Simulation summary

formula, case, method, energy relative to the unstrained structure [meV per atom], mean biaxial stress (tension positive) [GPa]
blue gold (AuIn₂), -2% biaxial strain in the (001) plane, CHGNet 0.3.0 (machine-learned potential), 1.341, -0.339